Relaxed structures from a DFT study of Cu on Ga's site in Ga3AlP4 (P-43m)

They can include metastable forms and reference structures, such as a clean host or a free molecule. Learned potentials proposed many of the starting structures, and made any amorphous part.

A periodic cell (Al6CuGa17P24, net moment 2 μB), relaxed in HSE06:
48
Lattice="-5.4595 -5.4595 5.4595 -5.4595 5.4595 5.4595 -5.4595 0 -10.9189" pbc="T T T"
P -6.816 -1.336 -9.551
Ga -8.178 0.028 -8.175
P -9.545 -1.363 -6.821
P -6.854 1.455 -6.827
P -9.57 4.108 -6.798
Ga -8.155 -2.741 -5.487
Al -5.467 0.051 -5.494
Al -10.898 -5.411 -5.427
Al -10.907 -0.036 -5.426
Ga -8.22 2.728 -5.433
P -9.515 -4.018 -4.09
P -6.809 -1.35 -4.127
P -9.571 1.359 -4.077
P -12.266 -1.408 -4.031
Cu -10.91 -2.827 -2.74
Ga -13.648 -0.017 -2.713
Ga -8.193 -0.025 -2.749
Ga -2.724 0.001 -2.728
Ga -10.916 2.747 -2.73
Ga -5.456 2.725 -2.728
P -9.582 -1.408 -1.411
P -4.091 -1.369 -1.367
P -12.261 1.359 -1.385
P -6.835 1.354 -1.372
P -9.554 4.122 -1.37
Ga -8.193 -2.746 -0.021
Al -10.93 -0.031 -0.025
Al -5.464 -0.003 -0.006
Ga -8.195 2.735 -0.011
P -9.557 1.35 1.344
P -9.55 -4.094 1.362
P -12.283 -1.37 1.367
P -6.834 -1.365 1.354
P -4.107 1.357 1.367
P -6.821 4.088 1.369
Ga -5.456 -2.727 2.729
Ga -13.648 0.021 2.708
Ga -8.189 0.002 2.73
Ga -10.919 2.734 2.713
Ga -5.457 2.728 2.747
P -6.818 -4.089 4.101
P -9.544 -1.366 4.107
P -6.818 1.345 4.12
P -12.269 1.359 4.089
Ga -8.181 -2.743 5.481
Al -10.914 0 5.465
Ga -8.18 2.736 5.47
P -9.545 1.36 6.831

A periodic cell (Al6CuGa17P24, charge -2), relaxed in HSE06:
48
Lattice="-5.4595 -5.4595 5.4595 -5.4595 5.4595 5.4595 -5.4595 0 -10.9189" pbc="T T T"
P -6.814 -1.346 -9.551
Ga -8.161 0.014 -8.125
P -6.771 1.395 -6.867
P -9.554 -1.373 -6.795
Al -5.517 0.013 -5.479
Ga -8.159 2.666 -5.495
Ga -8.215 -2.793 -5.425
P -9.602 -4.063 -4.051
P -12.238 -1.401 -4.057
P -6.839 -1.372 -4.085
P -9.559 1.355 -4.095
P -4.095 1.355 -4.113
Cu -10.916 -2.731 -2.731
Ga -5.48 -2.728 -2.721
Ga -8.225 -0.028 -2.689
Ga -2.729 0.012 -2.73
Ga -10.916 2.719 -2.73
P -6.848 -4.098 -1.362
P -14.996 -1.372 -1.373
P -9.596 -1.401 -1.402
P -4.097 -1.359 -1.357
P -12.273 1.355 -1.365
P -6.81 1.373 -1.369
P -9.56 4.113 -1.368
Ga -8.223 -2.678 -0.028
Al -16.317 0.014 0.02
Al -10.878 -0.027 -0.031
Al -5.455 0.016 0.015
Ga -8.195 2.737 -0.014
P -12.28 -1.373 1.337
P -6.815 -1.365 1.374
P -9.56 1.379 1.369
P -4.065 1.362 1.362
P -6.819 4.1 1.358
Ga -10.917 -2.724 2.704
Ga -13.672 0.014 2.666
Ga -8.187 0.013 2.729
Ga -5.436 2.731 2.721
Ga -5.457 -2.724 2.756
P -6.82 -4.106 4.113
P -9.558 -1.363 4.086
P -6.815 1.38 4.092
Al -10.92 0.016 5.447
Ga -8.15 -2.678 5.486
Al -5.497 -0.026 5.491
Ga -8.179 2.738 5.474
P -9.563 1.372 6.83
Ga -8.149 -0.029 8.149

A periodic cell (Al6CuGa17P24, charge -1, net moment 1 μB), relaxed in HSE06:
48
Lattice="-5.4595 -5.4595 5.4595 -5.4595 5.4595 5.4595 -5.4595 0 -10.9189" pbc="T T T"
P -6.812 -1.336 -9.546
Ga -8.159 0.053 -8.158
P -9.527 -1.356 -6.821
P -6.808 1.454 -6.831
P -9.559 4.099 -6.812
Ga -8.167 -2.76 -5.472
Al -5.478 0.046 -5.484
Al -10.889 -5.414 -5.438
Al -10.936 -0.049 -5.431
Ga -8.204 2.705 -5.45
P -9.559 -4.012 -4.087
P -12.271 -1.448 -4.087
P -6.812 -1.358 -4.112
P -9.567 1.342 -4.08
Ga -13.616 -0.053 -2.756
Cu -10.912 -2.729 -2.735
Ga -8.22 -0.057 -2.71
Ga -2.724 -0.001 -2.731
Ga -10.916 2.727 -2.731
Ga -5.474 2.727 -2.746
P -6.819 -4.09 -1.362
P -9.565 -1.451 -1.366
P -4.089 -1.365 -1.36
P -12.264 1.341 -1.384
P -6.835 1.353 -1.376
P -9.558 4.121 -1.376
Ga -8.177 -2.712 0.008
Al -10.899 -0.048 -0.027
Al -5.46 0.007 0.004
Ga -8.196 2.735 -0.018
P -9.556 1.359 1.35
P -9.545 -4.093 1.365
P -12.301 -1.36 1.363
P -6.805 -1.364 1.381
P -4.091 1.37 1.358
P -6.82 4.092 1.358
Ga -5.435 -2.726 2.743
Ga -13.668 0.049 2.696
Ga -8.188 0.004 2.729
Ga -10.917 2.732 2.722
Ga -5.454 2.728 2.735
P -6.822 -4.09 4.093
P -9.568 -1.366 4.078
P -6.815 1.357 4.108
Ga -8.191 -2.709 5.448
Al -10.911 0.009 5.455
Ga -8.174 2.736 5.473
P -9.538 1.358 6.834

A periodic cell (Al6CuGa17P24, charge +2, net moment 2 μB), relaxed in HSE06 with forces of up to 0.13 eV/Å left:
48
Lattice="-5.4595 -5.4595 5.4595 -5.4595 5.4595 5.4595 -5.4595 0 -10.9189" pbc="T T T"
P -6.817 -1.349 -9.547
P -9.543 -1.349 -6.829
P -6.808 1.423 -6.786
Ga -8.15 -2.694 -5.491
Al -5.399 0.02 -5.458
Ga -8.209 2.772 -5.427
P -9.518 -4.034 -4.066
P -12.287 -1.374 -4.086
P -6.807 -1.352 -4.121
P -9.573 1.357 -4.095
P -4.084 1.362 -4.069
Cu -10.943 -2.74 -2.764
Ga -8.195 -0.022 -2.788
Ga -13.662 0.004 -2.705
Ga -2.713 -0.016 -2.722
Ga -10.916 2.747 -2.727
Ga -5.465 2.715 -2.718
P -9.579 -1.44 -1.374
P -4.087 -1.367 -1.365
P -6.852 1.331 -1.368
P -12.276 1.359 -1.376
P -9.546 4.096 -1.36
P -15.024 -1.344 -1.341
Ga -8.171 -2.785 0.014
Al -10.962 -0.022 -0.007
Al -5.459 -0.012 -0.009
Ga -8.188 2.717 -0.004
P -9.549 1.334 1.337
P -12.297 -1.356 1.387
P -6.83 -1.366 1.351
P -4.11 1.368 1.364
P -6.823 4.08 1.364
Ga -5.445 -2.729 2.717
Ga -8.192 -0.013 2.724
Ga -2.702 0.038 2.696
Ga -10.894 2.721 2.72
Ga -5.466 2.731 2.746
Ga -13.643 0.013 2.774
P -6.816 -4.079 4.093
P -9.563 -1.359 4.095
P -12.254 1.367 4.099
P -6.834 1.353 4.096
Ga -8.21 -2.758 5.438
Al -5.442 0.005 5.443
Al -5.49 -5.425 5.477
Al -10.913 -0.012 5.475
Ga -8.187 2.727 5.459
P -9.545 1.361 6.822

A periodic cell (Al6CuGa17P24, charge +4, net moment 2 μB), relaxed in HSE06:
48
Lattice="-5.4595 -5.4595 5.4595 -5.4595 5.4595 5.4595 -5.4595 0 -10.9189" pbc="T T T"
P -6.902 1.371 -6.767
P -9.596 4.082 -6.743
Ga -8.127 -2.545 -5.499
Al -10.777 0.066 -5.497
Al -5.447 0.038 -5.433
Ga -8.21 2.748 -5.377
P -10.138 -3.485 -4.507
P -11.652 -1.996 -4.487
P -6.81 -1.322 -4.054
P -4.103 1.371 -4.082
P -9.548 1.365 -4.027
Ga -2.782 -0.075 -2.788
Ga -8.154 0.031 -2.703
Ga -10.932 2.745 -2.733
Ga -5.415 2.71 -2.68
Cu -10.899 -2.733 -2.408
Ga -13.961 0.3 -2.406
P -4.099 -1.378 -1.353
P -6.786 -4.069 -1.329
P -9.522 -1.312 -1.3
P -12.27 1.402 -1.297
P -6.814 1.377 -1.345
P -9.607 4.071 -1.317
Ga -8.189 -2.775 0.042
Al -5.465 -0.007 -0.016
Al -0.169 -0.044 -0.041
Ga -8.186 2.688 0.031
Al -10.928 0.022 0.065
P -6.845 -1.335 1.341
P -12.251 -1.386 1.382
P -1.397 -1.378 1.391
P -9.534 1.347 1.4
P -4.129 1.368 1.366
P -6.829 4.066 1.359
Ga -5.5 -2.719 2.667
Ga -2.705 0.067 2.661
Ga -10.889 2.724 2.726
Ga -5.491 2.725 2.736
Ga -8.165 -0.006 2.757
Ga -13.376 -0.287 3.055
P -6.866 -4.138 3.967
P -4.089 -1.325 3.987
P -9.516 -1.354 4.13
P -6.807 1.34 4.142
Ga -8.249 -2.865 5.387
Ga -8.177 2.735 5.443
Al -10.911 -0.041 5.492
P -9.558 1.378 6.792

A periodic cell (Al6CuGa17P24, charge +3, net moment 1 μB), relaxed in HSE06:
48
Lattice="-5.4595 -5.4595 5.4595 -5.4595 5.4595 5.4595 -5.4595 0 -10.9189" pbc="T T T"
P -6.813 -1.344 -9.546
P -9.528 -1.344 -6.833
P -6.849 1.477 -6.827
Ga -8.128 -2.688 -5.507
Al -5.397 0.061 -5.481
Al -10.881 -0.037 -5.438
Ga -8.227 2.777 -5.41
P -9.518 -3.988 -4.075
P -6.796 -1.329 -4.132
P -9.566 1.354 -4.075
P -12.289 -1.445 -4.049
Ga -8.174 -0.021 -2.767
Cu -10.904 -2.76 -2.729
Ga -13.651 -0.018 -2.69
Ga -2.715 -0.015 -2.726
Ga -10.91 2.746 -2.723
Ga -5.467 2.719 -2.709
P -9.557 -1.441 -1.38
P -4.082 -1.362 -1.366
P -6.846 1.349 -1.36
P -12.258 1.356 -1.375
P -9.547 4.117 -1.362
P -15.032 -1.332 -1.321
Ga -8.143 -2.781 0.029
Al -10.942 -0.029 -0.005
Al -5.457 -0.013 -0.01
Ga -8.179 2.726 0.007
P -9.539 1.345 1.345
P -9.54 -4.073 1.395
P -6.817 -1.35 1.367
P -12.29 -1.347 1.392
P -4.128 1.377 1.371
P -6.812 4.092 1.377
Ga -5.43 -2.733 2.711
Ga -8.185 -0.01 2.735
Ga -2.711 0.038 2.682
Ga -10.892 2.736 2.704
Ga -13.638 0.028 2.778
Ga -5.469 2.73 2.765
P -6.81 -4.067 4.081
P -9.55 -1.355 4.103
P -6.818 1.335 4.129
P -12.24 1.383 4.095
Ga -8.217 -2.782 5.437
Al -5.496 -5.408 5.483
Al -10.908 -0.01 5.477
Ga -8.18 2.725 5.456
P -9.521 1.356 6.824

A periodic cell (Al6CuGa17P24), relaxed in HSE06:
48
Lattice="-5.4595 -5.4595 5.4595 -5.4595 5.4595 5.4595 -5.4595 0 -10.9189" pbc="T T T"
P -6.811 -1.318 -9.541
Ga -8.157 0.09 -8.185
P -9.504 -1.342 -6.832
P -6.853 1.532 -6.798
P -9.585 4.123 -6.788
Ga -8.107 -2.731 -5.524
Al -5.452 0.089 -5.493
Al -10.917 -5.372 -5.427
Al -10.926 -0.084 -5.427
Ga -8.268 2.74 -5.397
P -9.523 -3.935 -4.118
P -6.792 -1.338 -4.137
P -9.594 1.315 -4.06
Cu -10.914 -2.751 -2.732
Ga -13.616 -0.082 -2.737
Ga -8.219 -0.087 -2.728
Ga -2.724 -0.012 -2.729
Ga -10.916 2.745 -2.73
Ga -5.501 2.723 -2.741
P -4.088 -1.374 -1.358
P -12.238 1.315 -1.401
P -6.859 1.332 -1.378
P -9.562 4.141 -1.376
P -9.54 -1.522 -1.34
Al -10.908 -0.081 -0.028
Al -5.467 -0.002 -0.004
Ga -8.203 2.736 -0.022
Ga -8.13 -2.743 0.055
P -9.559 1.339 1.33
P -9.545 -4.086 1.385
P -6.791 -1.36 1.395
P -12.327 -1.344 1.377
P -4.12 1.373 1.357
P -6.824 4.083 1.359
Ga -5.414 -2.731 2.739
Ga -8.19 0.005 2.73
Ga -13.673 0.088 2.722
Ga -10.903 2.732 2.708
Ga -5.472 2.729 2.754
P -6.824 -4.082 4.078
P -9.588 -1.362 4.065
P -6.816 1.335 4.132
P -12.256 1.373 4.102
Ga -8.243 -2.743 5.404
Al -10.908 0 5.465
Ga -8.17 2.737 5.48
P -6.843 -1.524 6.81
P -9.516 1.338 6.838

A periodic cell (Al6CuGa17P24), relaxed in HSE06:
48
Lattice="-5.4595 -5.4595 5.4595 -5.4595 5.4595 5.4595 -5.4595 0 -10.9189" pbc="T T T"
P -6.818 -1.339 -9.543
Ga -8.191 0.031 -8.183
P -9.539 -1.368 -6.818
P -6.863 1.458 -6.846
P -9.584 4.115 -6.791
Ga -8.145 -2.736 -5.479
Al -5.461 0.063 -5.504
Al -10.911 -5.395 -5.412
Al -10.914 -0.053 -5.42
Ga -8.229 2.728 -5.441
P -9.508 -4.004 -4.068
P -6.791 -1.346 -4.13
P -9.571 1.35 -4.079
P -12.303 -1.43 -4.048
Ga -8.182 -0.027 -2.751
Cu -10.916 -2.774 -2.733
Ga -13.653 -0.024 -2.714
Ga -2.726 0.002 -2.728
Ga -10.916 2.739 -2.73
Ga -5.465 2.725 -2.736
P -9.535 -1.43 -1.406
P -4.084 -1.369 -1.364
P -12.263 1.351 -1.383
P -6.834 1.356 -1.374
P -9.556 4.12 -1.375
Ga -8.168 -2.739 -0.001
Al -10.922 -0.053 -0.038
Al -5.464 -0.002 -0.005
Ga -8.199 2.732 -0.013
P -9.557 1.337 1.339
P -9.547 -4.091 1.359
P -12.294 -1.37 1.362
P -6.818 -1.366 1.364
P -4.114 1.364 1.364
P -6.83 4.089 1.365
Ga -5.449 -2.731 2.735
Ga -13.64 0.029 2.722
Ga -8.189 -0.003 2.73
Ga -10.904 2.731 2.713
Ga -5.47 2.73 2.748
P -6.824 -4.087 4.103
P -9.56 -1.367 4.096
P -6.817 1.336 4.12
P -12.26 1.364 4.095
Ga -8.206 -2.736 5.46
Al -10.912 -0.001 5.466
Ga -8.174 2.732 5.471
P -9.542 1.36 6.833

A periodic cell (Al6CuGa17P24, charge +1, net moment 1 μB), relaxed in HSE06 with forces of up to 0.15 eV/Å left:
48
Lattice="-5.4595 -5.4595 5.4595 -5.4595 5.4595 5.4595 -5.4595 0 -10.9189" pbc="T T T"
P -6.811 -1.333 -9.551
P -9.527 -1.348 -6.833
P -6.874 1.475 -6.798
P -9.578 4.119 -6.791
Ga -8.128 -2.719 -5.515
Al -5.429 0.063 -5.482
Al -10.931 -5.396 -5.44
Al -10.901 -0.047 -5.435
Ga -8.247 2.756 -5.404
P -9.519 -3.975 -4.108
P -12.274 -1.459 -4.06
P -6.804 -1.338 -4.134
P -9.579 1.345 -4.072
Ga -8.199 -0.042 -2.752
Cu -10.919 -2.844 -2.727
Ga -13.634 -0.039 -2.706
Ga -2.723 -0.012 -2.73
Ga -5.476 2.725 -2.722
Ga -10.915 2.751 -2.73
P -9.575 -1.457 -1.388
P -4.089 -1.37 -1.364
P -12.251 1.349 -1.389
P -6.85 1.343 -1.371
P -9.556 4.127 -1.374
Ga -8.162 -2.762 0.013
Al -10.936 -0.043 -0.021
Al -5.468 -0.008 -0.01
Ga -8.197 2.732 -0.011
P -9.555 1.34 1.336
P -9.545 -4.082 1.383
P -6.822 -1.362 1.365
P -12.303 -1.348 1.382
P -4.125 1.368 1.36
P -6.823 4.085 1.365
Ga -5.434 -2.73 2.718
Ga -8.19 0 2.73
Ga -2.718 0.049 2.704
Ga -13.653 0.052 2.742
Ga -10.903 2.736 2.707
Ga -5.471 2.731 2.753
P -6.819 -4.08 4.078
P -9.555 -1.363 4.098
P -6.82 1.336 4.126
P -12.252 1.371 4.095
Ga -8.209 -2.765 5.442
Al -10.91 -0.004 5.47
Ga -8.178 2.733 5.468
P -9.523 1.344 6.831

A periodic cell (Al6CuGa17P24, net moment 2 μB), relaxed in DD-RSH-CAM with forces of up to 0.10 eV/Å left:
48
Lattice="-5.4595 -5.4595 5.4595 -5.4595 5.4595 5.4595 -5.4595 0 -10.9189" pbc="T T T"
P -6.814 -1.337 -9.557
Ga -8.178 0.017 -8.167
P -6.856 1.39 -6.773
Al -10.895 -5.439 -5.453
Ga -8.17 -2.732 -5.49
Al -5.484 0.014 -5.463
Ga -8.215 2.729 -5.435
P -9.518 -4.061 -4.127
P -12.237 -1.387 -4.068
P -6.816 -1.369 -4.105
P -9.584 1.361 -4.091
P -4.102 1.351 -4.096
Cu -10.958 -2.857 -2.761
Ga -8.185 0.004 -2.763
Ga -5.466 -2.729 -2.72
Ga -2.724 -0.001 -2.726
Ga -10.92 2.743 -2.729
P -4.096 -1.361 -1.361
P -12.273 1.36 -1.386
P -6.822 1.364 -1.368
P -9.565 4.121 -1.362
P -9.515 -1.318 -1.316
Ga -8.182 -2.765 0.006
Al -10.952 0.007 0.004
Al -5.454 0.007 -0.005
Ga -8.196 2.74 -0.015
P -12.282 -1.366 1.367
P -6.816 -1.357 1.357
P -9.558 1.366 1.356
P -4.091 1.358 1.358
P -6.819 4.092 1.363
Ga -10.903 -2.723 2.73
Ga -5.451 -2.742 2.73
Ga -13.659 0.011 2.706
Ga -8.189 0.003 2.727
Ga -5.448 2.725 2.73
P -6.816 -4.098 4.103
P -9.55 -1.355 4.104
P -4.107 -1.361 4.094
P -12.277 1.347 4.096
P -6.819 1.361 4.098
Ga -8.165 -2.719 5.475
Al -10.916 -0.004 5.465
Al -5.474 -0.016 5.467
Ga -8.181 2.737 5.466
P -9.549 1.356 6.818
Ga -8.173 -0.024 8.171
P -9.556 -1.358 9.557

A periodic cell (Al6CuGa17P24, charge -2), relaxed in DD-RSH-CAM with forces of up to 0.10 eV/Å left:
48
Lattice="-5.4595 -5.4595 5.4595 -5.4595 5.4595 5.4595 -5.4595 0 -10.9189" pbc="T T T"
P -6.812 -1.343 -9.554
Ga -8.162 0.011 -8.124
P -6.771 1.385 -6.857
P -9.558 -1.37 -6.792
Al -5.518 0.007 -5.474
Ga -8.159 2.666 -5.493
Ga -8.215 -2.794 -5.427
P -9.602 -4.074 -4.061
P -12.238 -1.39 -4.068
P -6.839 -1.372 -4.085
P -9.562 1.354 -4.098
P -4.096 1.35 -4.117
Cu -10.916 -2.73 -2.731
Ga -5.481 -2.728 -2.717
Ga -8.224 -0.025 -2.688
Ga -2.729 0.011 -2.73
Ga -10.917 2.721 -2.73
P -6.848 -4.103 -1.357
P -14.996 -1.372 -1.374
P -9.595 -1.39 -1.391
P -4.099 -1.357 -1.353
P -12.27 1.354 -1.362
P -6.806 1.371 -1.367
P -9.562 4.116 -1.364
Ga -8.222 -2.677 -0.026
Al -16.316 0.009 0.016
Al -10.876 -0.021 -0.026
Al -5.455 0.016 0.015
Ga -8.195 2.737 -0.014
P -12.276 -1.37 1.334
P -6.811 -1.362 1.373
P -9.562 1.38 1.371
P -4.065 1.357 1.358
P -6.816 4.103 1.354
Ga -10.916 -2.725 2.702
Ga -13.672 0.012 2.665
Ga -8.187 0.012 2.73
Ga -5.434 2.731 2.717
Ga -5.458 -2.726 2.758
P -6.819 -4.111 4.117
P -9.563 -1.361 4.088
P -6.813 1.381 4.09
Al -10.92 0.016 5.447
Ga -8.151 -2.677 5.484
Al -5.499 -0.02 5.486
Ga -8.18 2.737 5.474
P -9.568 1.371 6.828
Ga -8.15 -0.025 8.148

A periodic cell (Al6CuGa17P24, charge -1, net moment 1 μB), relaxed in DD-RSH-CAM with forces of up to 0.10 eV/Å left:
48
Lattice="-5.4595 -5.4595 5.4595 -5.4595 5.4595 5.4595 -5.4595 0 -10.9189" pbc="T T T"
P -6.808 -1.339 -9.552
Ga -8.17 0.03 -8.16
P -9.542 -1.358 -6.815
P -6.822 1.406 -6.811
P -9.556 4.097 -6.817
Al -10.886 -5.434 -5.451
Ga -8.163 -2.756 -5.478
Al -5.485 0.027 -5.469
Ga -8.206 2.702 -5.446
P -9.544 -4.056 -4.113
P -6.815 -1.363 -4.102
P -9.573 1.337 -4.083
P -4.091 1.357 -4.098
Cu -10.914 -2.729 -2.733
Ga -5.459 -2.727 -2.731
Ga -8.204 -0.036 -2.705
Ga -2.726 -0.001 -2.73
Ga -10.914 2.731 -2.73
Ga -5.47 2.73 -2.747
P -4.093 -1.362 -1.356
P -12.257 1.336 -1.379
P -6.819 1.359 -1.365
P -9.562 4.123 -1.366
P -9.545 -1.408 -1.344
Ga -8.172 -2.714 0.016
Al -10.89 -0.029 -0.013
Al -5.455 0.007 0.004
Ga -8.194 2.739 -0.016
P -12.289 -1.359 1.353
P -6.798 -1.356 1.378
P -9.555 1.368 1.356
P -4.092 1.363 1.357
P -6.82 4.098 1.356
Ga -5.441 -2.729 2.743
Ga -13.659 0.029 2.698
Ga -8.186 0.009 2.727
Ga -5.452 2.732 2.729
P -6.818 -4.101 4.097
P -9.572 -1.355 4.078
P -12.278 1.363 4.102
P -6.817 1.368 4.1
Ga -8.199 -2.714 5.439
Al -10.916 0.006 5.455
Al -5.482 -0.028 5.47
Ga -8.176 2.74 5.473
P -6.828 -1.407 6.801
P -9.551 1.359 6.822
Ga -8.167 -0.036 8.161

A periodic cell (Al6CuGa17P24, charge +2, net moment 2 μB), relaxed in DD-RSH-CAM:
48
Lattice="-5.4595 -5.4595 5.4595 -5.4595 5.4595 5.4595 -5.4595 0 -10.9189" pbc="T T T"
P -6.823 1.366 -6.801
Ga -8.182 -2.703 -5.469
Al -10.888 0.011 -5.468
Al -5.415 0.005 -5.456
Ga -8.184 2.755 -5.443
P -9.543 -4.077 -4.083
P -12.267 -1.34 -4.085
P -6.816 -1.349 -4.117
P -9.556 1.372 -4.1
P -4.093 1.367 -4.081
Ga -8.185 -0.002 -2.772
Cu -10.939 -2.747 -2.745
Ga -13.656 0.007 -2.702
Ga -2.721 -0.012 -2.728
Ga -10.918 2.735 -2.729
Ga -5.452 2.722 -2.712
P -9.571 -1.365 -1.376
P -4.097 -1.36 -1.368
P -12.286 1.375 -1.36
P -6.832 1.35 -1.36
P -9.55 4.093 -1.354
P -15.015 -1.347 -1.341
Ga -8.192 -2.778 -0.009
Al -10.957 -0.001 -0.003
Al -5.458 -0.009 -0.008
Al -0.031 0.01 0.009
Ga -8.182 2.717 0.002
P -6.833 -1.356 1.345
P -9.552 1.349 1.348
P -12.279 -1.353 1.377
P -4.106 1.362 1.364
P -6.813 4.091 1.369
Ga -5.456 -2.738 2.714
Ga -8.188 -0.007 2.726
Ga -2.716 0.002 2.703
Ga -10.911 2.726 2.72
Ga -5.455 2.728 2.741
Ga -13.649 -0.003 2.762
P -6.815 -4.089 4.092
P -9.548 -1.351 4.108
P -4.102 -1.355 4.089
P -12.26 1.362 4.096
P -6.821 1.355 4.101
Ga -8.185 -2.761 5.461
Al -10.917 -0.012 5.469
Ga -8.192 2.721 5.451
P -9.55 1.358 6.814
P -6.82 4.097 6.819

A periodic cell (Al6CuGa17P24, charge +4, net moment 2 μB), relaxed in DD-RSH-CAM:
48
Lattice="-5.4595 -5.4595 5.4595 -5.4595 5.4595 5.4595 -5.4595 0 -10.9189" pbc="T T T"
P -6.919 1.345 -6.749
P -9.601 4.08 -6.742
Ga -8.124 -2.557 -5.498
Al -10.772 0.058 -5.491
Al -5.453 0.035 -5.432
Ga -8.214 2.749 -5.376
P -10.138 -3.498 -4.51
P -11.637 -1.999 -4.488
P -6.804 -1.325 -4.056
P -4.112 1.372 -4.087
P -9.551 1.362 -4.028
Ga -2.789 -0.07 -2.789
Ga -8.149 0.035 -2.707
Ga -10.934 2.746 -2.735
Cu -10.891 -2.739 -2.379
Ga -13.946 0.281 -2.42
P -6.788 -4.066 -1.328
P -4.101 -1.374 -1.347
P -9.506 -1.282 -1.28
P -12.262 1.392 -1.3
P -6.807 1.38 -1.344
P -9.616 4.08 -1.317
Ga -8.193 -2.772 0.042
Al -5.463 -0.003 -0.018
Al -0.169 -0.045 -0.042
Ga -8.188 2.693 0.024
Al -10.925 0.028 0.069
P -6.837 -1.33 1.336
P -12.254 -1.373 1.375
P -1.396 -1.378 1.383
P -9.533 1.349 1.399
P -4.134 1.367 1.364
P -6.831 4.072 1.356
Ga -5.496 -2.727 2.661
Ga -2.709 0.062 2.657
Ga -10.887 2.725 2.73
Ga -5.495 2.724 2.736
Ga -10.876 -2.738 2.778
Ga -8.16 -0.005 2.757
Ga -13.397 -0.268 3.039
P -6.864 -4.138 3.968
P -4.092 -1.331 3.989
P -9.519 -1.345 4.134
P -6.799 1.33 4.15
Ga -8.247 -2.856 5.394
Ga -8.176 2.731 5.44
Al -10.919 -0.04 5.487
P -9.556 1.364 6.782

A periodic cell (Al6CuGa17P24, charge +3, net moment 1 μB), relaxed in DD-RSH-CAM:
48
Lattice="-5.4595 -5.4595 5.4595 -5.4595 5.4595 5.4595 -5.4595 0 -10.9189" pbc="T T T"
P -6.808 -1.334 -9.55
P -9.533 -1.342 -6.829
P -6.858 1.45 -6.799
Ga -8.123 -2.688 -5.513
Al -5.395 0.053 -5.475
Al -10.881 -0.029 -5.445
Ga -8.229 2.78 -5.407
P -9.504 -4.016 -4.106
P -6.796 -1.331 -4.132
P -9.574 1.353 -4.077
Ga -8.175 -0.017 -2.773
Cu -10.901 -2.757 -2.732
Ga -13.653 -0.014 -2.689
Ga -2.716 -0.018 -2.726
Ga -5.465 2.713 -2.714
Ga -10.912 2.753 -2.722
P -4.079 -1.362 -1.357
P -6.84 1.346 -1.358
P -12.251 1.351 -1.375
P -9.547 4.125 -1.361
P -9.542 -1.41 -1.347
P -15.033 -1.336 -1.323
Ga -8.146 -2.782 0.032
Al -10.941 -0.021 0.003
Al -5.456 -0.014 -0.013
Ga -8.183 2.726 0
P -9.537 1.346 1.349
P -9.54 -4.084 1.389
P -12.286 -1.344 1.389
P -6.808 -1.345 1.364
P -4.127 1.37 1.359
P -6.813 4.089 1.373
Ga -5.438 -2.736 2.717
Ga -8.185 -0.014 2.735
Ga -2.712 0.039 2.681
Ga -10.889 2.735 2.714
Ga -13.634 0.031 2.779
Ga -5.466 2.725 2.756
P -6.813 -4.079 4.086
P -9.563 -1.35 4.104
P -6.822 1.338 4.128
P -12.238 1.381 4.105
Ga -8.216 -2.784 5.432
Al -5.491 -5.413 5.476
Al -10.911 -0.01 5.481
Ga -8.176 2.725 5.47
P -6.847 -1.416 6.84
P -9.533 1.356 6.825

A periodic cell (Al6CuGa17P24), relaxed in DD-RSH-CAM:
48
Lattice="-5.4595 -5.4595 5.4595 -5.4595 5.4595 5.4595 -5.4595 0 -10.9189" pbc="T T T"
P -6.808 -1.314 -9.544
Ga -8.155 0.092 -8.185
P -9.504 -1.338 -6.83
P -6.856 1.527 -6.784
P -9.589 4.128 -6.786
Ga -8.102 -2.729 -5.529
Al -5.451 0.09 -5.492
Al -10.918 -5.371 -5.429
Al -10.927 -0.084 -5.43
Ga -8.274 2.742 -5.392
P -9.52 -3.938 -4.13
P -6.788 -1.334 -4.14
P -9.6 1.309 -4.061
Cu -10.915 -2.754 -2.73
Ga -13.614 -0.085 -2.738
Ga -8.221 -0.09 -2.728
Ga -2.724 -0.014 -2.729
Ga -10.916 2.748 -2.73
Ga -5.504 2.722 -2.742
P -4.09 -1.372 -1.354
P -12.232 1.31 -1.401
P -6.858 1.327 -1.377
P -9.564 4.145 -1.374
P -9.539 -1.518 -1.329
Al -10.908 -0.081 -0.026
Al -5.467 -0.003 -0.005
Ga -8.203 2.736 -0.024
Ga -8.127 -2.744 0.058
P -9.561 1.337 1.327
P -9.547 -4.089 1.384
P -6.785 -1.357 1.395
P -12.326 -1.339 1.376
P -4.124 1.369 1.353
P -6.821 4.085 1.356
Ga -5.411 -2.732 2.74
Ga -8.19 0.005 2.73
Ga -13.675 0.09 2.721
Ga -10.903 2.732 2.708
Ga -5.472 2.729 2.754
P -6.822 -4.085 4.079
P -9.593 -1.359 4.066
P -6.814 1.332 4.134
P -12.252 1.369 4.106
Ga -8.246 -2.744 5.4
Al -10.908 0 5.466
Ga -8.169 2.737 5.481
P -6.844 -1.519 6.799
P -9.518 1.333 6.836
